{"compound": "Ga2LuAlO6", "space_group": "R3", "method": "DFT (PBE)", "remark": "doubtful: it includes the strain energy of another functional's geometry", "energy of mixing from GaAlO3 and GaLuO3 in the R3c structure [meV/atom]": 29.38}